DFT results

We ran r²SCAN, averaged at 300 K on BaO (F-43m, no. 216) and found that its ⟨mh*⟩ is 2.37 m₀. We ran r²SCAN on RbCdZrF7 (Cmcm, no. 63) (remark: without LO-TO splitting) and found that its top zone-centre optical mode is 588 1/cm. We ran RPBE against the same mixture on NaLiMg2Cl6 (R3, no. 146) (compare: mixture) and found that its RPBE formation energy with respect to the mixture of competing phases is 52 meV atom⁻¹. We ran r²SCAN on VH (I-4m2) and found that its total magnetic moment per atom is 0.00 μ_B/atom. When BaYIO6 (P312, no. 149) is calculated with r²SCAN, the clamped-ion dielectric permittivity ε(∞) is 3.14, the frequency of the lowest-lying optic mode at the zone centre is 55 1/cm, the highest phonon frequency at Γ with the non-analytical term correction is 721 1/cm and the average frequency of the IR-active modes is 82 1/cm. When Ag4TeSeS6 (Cm, no. 8) is calculated with GGA-PBEsol, the theoretical density is 5.39 g/cc. We ran PBEsol, at 300 K with vibrations on Mo3P5 (P-6m2, no. 187) and found that its finite-temperature volume V at room temperature (DFT-PBEsol, vibrations included) is 15.58 A^3/atom. We ran r²SCAN on Ce2SbON (I-4m2) and found that its ΔEf is -2.23 eV per atom. We ran r²SCAN+rVV10 on EuTe2 (P4/nmm, no. 129) (remark: the magnetic order is undecided) and found that its magnitude of the spin polarisation P at the Fermi energy is 75 %. When NbPd2 (Immm, no. 71) is calculated with r²SCAN, the ΔEf is -0.44 eV per atom. When LiSCN (C2/m, no. 12) is calculated with r²SCAN, the average volume per atom is 16.9 A^3/atom. We ran r²SCAN, for the best-conducting or the mean polarisation on Sn2SbTe2 (I4/mmm, no. 139) and found that its energy of the lowest-lying plasmon mode for the most conducting or the mean polarization is 15.08 eV. When YBeBr (P-3m1, no. 164) is calculated with anisotropic Eliashberg theory in r²SCAN, the Tc (anisotropic Eliashberg, r2SCAN) is 2.9 K. We ran PBE0 on BeP2O4F4 (C2) and found that its ΔEf is -2.70 eV per atom. When LaBi2SbO6 (Cmc2_1, no. 36) is calculated with GGA-PBEsol, the total magnetic moment per atom is 0.00 μ_B/atom. We ran r²SCAN+rVV10 on CsNa2PS4 (I-42m, no. 121) and found that its theoretical density is 2.63 g/cc, its decomposition energy ΔEd (compound minus competing phases) is 25 meV atom⁻¹ and its crystal binding energy relative to isolated atoms is 3.46 eV per atom. When Li3Rh (Fm-3m, no. 225) is calculated with HSE06 with spin-orbit coupling, the Eg (HSE06+SOC) is 0.00 eV and the HSE06 topological band gap is 0.00 eV. We ran r²SCAN on BaI2F (P4/nmm, no. 129) and found that its minimum plasma frequency over polarization directions is 0.00 eV, its solar absorptance of a flat surface is 46 %, its −Re(ε)/Im(ε) at a wavelength of 633 nm is 3.05, its 633 nm reflectivity is 62 % and its visible light transmittance of a film 10 nm thick is 97 %. We ran GGA-PBE on BaSn3 (Pm-3m) and found that its total magnetic moment per atom is 0.00 μ_B/atom. We ran r²SCAN on TlBa3N3 (P6_3/m, no. 176) and found that its ΔEf is -0.33 eV per atom. We ran r²SCAN on AgLuTe2 (P-4n2, no. 118) and found that its average volume per atom is 29.4 A^3/atom. When LaRuSi3 (I4mm, no. 107) is calculated with PBEsol, Reuss's bound at 300 K, the bulk modulus in the Reuss approximation at room temperature calculated with the PBEsol functional is 121 GPa. When YAsS (C2/m) is calculated with r²SCAN+D4, the theoretical density is 5.27 g/cc, the decomposition energy ΔEd (compound minus competing phases) is 7 meV atom⁻¹ and the N(EF) is 0.01 per eV per atom. When MgPdCuBe (P4/nmm, no. 129) is calculated with r²SCAN, the minimum over directions of the r2SCAN phonon-limited resistivity ρ at room temperature is 6.98 μΩ·cm, the resistivity ratio of the least conductive to the most conductive direction at the r2SCAN level is 1.05, the Ziman resistivity ρe-ph at T = 77 K (r²SCAN) is 1.14 μΩ·cm, the temperature coefficient of the phonon-limited resistivity at room temperature in r2SCAN is 0.377 % per K, the Drude momentum relaxation time at room temperature calculated with r²SCAN is 10.9 fs and the r2SCAN plasma frequency is 7.97 eV.